Computed values

Ga2 Se1 Te2 [R-3m, rhombohedral] by rVV10 -> elastic constant C33 50.45 GPa, elastic constant C44 5.49 GPa, VRH Poisson's ratio 0.389
As1 P1 Sb2 Ti4 [P2/m, monoclinic] by vdW-DF-C09 (remark: doubtful: it includes the strain energy of another functional's geometry) -> formation energy -0.8 eV per atom
La1 Mg4 Sr3 [P4/mmm, tetragonal] by rMS-RPBEl (remark: doubtful: it includes the strain energy of another functional's geometry) -> formation energy 0.0 eV per atom
Ni1 O6 Sr1 Te1 [P312, trigonal] by r2SCAN meta-GGA -> a-axis lattice constant 5.014 angstrom, unit-cell parameter c 5.462 angstrom, ρ 5.164 g/cm³, average nearest-neighbor distance 1.954 angstrom
VTaSiC3 [P3m1], +1% uniaxial strain along [1-100], other dimensions held by optB88-vdW -> near-Fermi-level density of states (DOS, window half-width ≈ 0.2 eV) 0.476 states/eV per atom
Al5 As7 Ga3 P1 [R3m, rhombohedral], P = 4.5 GPa by GGA-PBEsol -> calculated smallest direct gap 1.352 eV
Cs2HfF4I2 [I4/mmm] by HSE06 hybrid DFT -> calculated bandgap energy 5.6 eV
Pb2 S3 Sn1 [Pmmn, orthorhombic], +1% (001) biaxial strain, out-of-plane dimension fixed by GW (G₀W₀@r2SCAN) -> calculated bandgap energy 1.3 eV
Ca1 Mn2 O5 [Pmmn, orthorhombic], +1% [001] uniaxial strain by SevenNet-0 (machine-learned potential) -> E_strain 0.366 meV per atom, σ (uniaxial, tension positive) 1.047 GPa
Mo1 S1 Se3 Sn1 [Pm, monoclinic] by r2SCAN+rVV10 -> average distance from the Mo site to its 6 nearest neighbors 2.519 angstrom
C2 Ge1 Si4 [R3m, rhombohedral] by vdW-DF3-opt2 (remark: doubtful: it includes the strain energy of another functional's geometry) -> formation energy 0.3 eV per atom
Al1 Cd1 P1 S1 [R3m, rhombohedral] by GGA-PBEsol -> frequency of the lowest Γ-point optical mode (negative values denote imaginary frequencies) 66.70 cm^-1, mean electronic dielectric constant ε_∞ 7.226, zero-frequency electronic refractive index (directional average) 2.688